Computed values

crystal; symmetry; system; theory; result; experiment
rhombohedral Hf8Ti24CuC20S16; R-3m; NSP calculation; r²SCAN; "density 6.17 g/cm³; cohesive energy 6.58 eV/atom; states at Fermi level 0.316 per eV per atom"; -
tetragonal Zr3Si2; P4/mbm; -; r²SCAN; "density 5.85 g/cm³; energy above competing phases -27 meV/atom; cohesive energy 6.21 eV/atom; states at Fermi level 0.76 per eV per atom"; density 5.86 g/cm³ (D5_a tetragonal)
tetragonal Ag5Cu2I8; P-42m; -; r²SCAN; "density 5.44 g/cm³; energy above competing phases 19 meV/atom; cohesive energy 2.41 eV/atom; states at Fermi level 0.56 per eV per atom"; -
trigonal Bi2S; P-3m1; -; r²SCAN; "density 7.94 g/cm³; energy above competing phases 47 meV/atom; cohesive energy 2.70 eV/atom; states at Fermi level 0.10 per eV per atom"; -
hexagonal Nb8Sn3C6; P-6m2; -; r²SCAN+rVV10; "density 8.09 g/cm³; energy above competing phases 37 meV/atom; cohesive energy 7.07 eV/atom; states at Fermi level 0.37 per eV per atom"; -
hexagonal LaNiZn; P-62m; -; PBEsol; "density 7.67 g/cm³; states at Fermi level 0.73 per eV per atom"; -
monoclinic SbAs7S6; Pm; -; r²SCAN+D4; "density 3.59 g/cm³; energy above competing phases 30 meV/atom"; -
trigonal Na3Li3Sb2; P3m1; -; r²SCAN+rVV10; "density 2.88 g/cm³; energy above competing phases 24 meV/atom; cohesive energy 2.37 eV/atom"; -